Calculated properties

With HSE06 on r²SCAN geometries, we obtain for an In atom (bonded to 5 O; to 6 O without the defect; 3.28 Å from the defect) at interstitial H (charge -1; as H on metal; nearest metals Ga at 1.5 Å, In at 2.3 Å, In at 2.9 Å, In at 3.1 Å and In at 3.3 Å) in non-crystalline In–Ga–Zn oxide with [In]:[Ga]:[Zn] = 2:1:1 (remark: such values missed their lab check, which had only other elements; a learned potential made the glass; usually not the lowest form at this charge; includes a lasting rearrangement of the glass) a nuclear quadrupole interaction constant C_Q(¹¹⁵In) of -206 MHz.
Calculations on an In atom (bonded to 6 O; 2.71 Å from the defect) at interstitial H (charge +1; as a hydroxyl; nearest metals In at 2.5 Å, In at 2.7 Å, In at 2.7 Å, Ga at 2.7 Å and Ga at 2.8 Å) in a-InGaZnO4 with HSE06 on r²SCAN geometries (remark: such values missed their lab check, which had only other elements; a learned potential made the glass) yield a nuclear quadrupole interaction constant C_Q(¹¹⁵In) of 108 MHz.
Calculations on an In atom (bonded to 6 O at 2.07 to 2.30 Å) in amorphous In2O3 (defect-free, quenched sample 3) with r²SCAN with semicore states (remark: such values missed their lab check, which had only other elements; a learned potential made the glass) yield a nuclear quadrupole interaction constant C_Q(¹¹⁵In) of -139 MHz.
Calculations on an In atom (bonded to 6 O at 2.12 to 2.27 Å) in non-crystalline In–Ga–Zn oxide with [In]:[Ga]:[Zn] = 3:1:2 (defect-free, quenched sample 7) with LAK on r²SCAN geometries (remark: such values missed their lab check, which had only other elements; a learned potential made the glass; the sign means little, as η is near 1) yield a nuclear quadrupole interaction constant C_Q(¹¹⁵In) of -120 MHz.
Calculations on an In atom (with a share of the trapped electrons; neighbours O at 2.10, 2.15 and 2.23 Å; nearest metal Zn at 2.78 Å; 1.76 Å from the defect) at an O vacancy (charge 0; the missing O was bonded to 1 In and 2 Zn; nearest metals In at 1.8 Å, Zn at 1.8 Å, Zn at 2.2 Å, Zn at 2.8 Å and In at 3.4 Å) in non-crystalline In–Ga–Zn oxide with [In]:[Ga]:[Zn] = 1:1:2 with HSE06 on r²SCAN geometries (remark: such values missed their lab check, which had only other elements; a learned potential made the glass) yield a nuclear quadrupole interaction constant C_Q(¹¹⁵In) of 297 MHz and a η (EFG) of 0.85.
With LAK on r²SCAN geometries, we obtain for an In atom (with a share of the trapped electrons; neighbours O at 2.09, 2.22, 2.23 and 2.31 Å; nearest metal In at 2.80 Å; 2.11 Å from the defect) at an O vacancy holding one H (charge -1; as H on metal; the missing O was bonded to 3 In; nearest metals In at 2.1 Å, In at 2.1 Å, In at 2.3 Å, In at 3.5 Å and Zn at 3.5 Å) in amorphous indium-zinc oxide (1:5 In:Zn) (remark: such values missed their lab check, which had only other elements; a learned potential made the glass; it may ionize in a larger cell; metals trap two of the electrons, and in HSE06 such forms are almost never as stable as charge +1) a nuclear quadrupole interaction constant C_Q(¹¹⁵In) of -188 MHz and a η (EFG) of 0.85.
With LAK on r²SCAN geometries, we obtain for an In atom (bonded to 5 O; 3.21 Å from the defect) at an O vacancy (charge 0; the missing O was bonded to 1 In, 1 Ga and 1 Zn; nearest metals Ga at 1.5 Å, In at 1.7 Å, Zn at 2.3 Å, In at 3.2 Å and Zn at 3.4 Å) in non-crystalline In–Ga–Zn oxide with [In]:[Ga]:[Zn] = 4:2:3 (remark: such values missed their lab check, which had only other elements; a learned potential made the glass; the sign means little, as η is near 1) a nuclear quadrupole interaction constant C_Q(¹¹⁵In) of 133 MHz.
Calculations on an In atom (with a share of the trapped electrons; neighbours O at 2.09, 2.25 and 2.32 Å; H at 2.21 Å; nearest metal In at 2.88 Å; 1.92 Å from the defect) at an O vacancy holding one H (charge -1; as H on metal; the missing O was bonded to 3 In; nearest metals In at 1.9 Å, In at 2.2 Å, In at 2.4 Å, In at 2.5 Å and Ga at 3.6 Å) in non-crystalline In–Ga–Zn oxide with [In]:[Ga]:[Zn] = 5:1:6 with HSE06 on r²SCAN geometries (remark: such values missed their lab check, which had only other elements; a learned potential made the glass; it may ionize in a larger cell; metals trap two of the electrons, and in HSE06 such forms are almost never as stable as charge +1; includes a lasting rearrangement of the glass) yield a nuclear quadrupole interaction constant C_Q(¹¹⁵In) of -392 MHz and a η (EFG) of 0.51.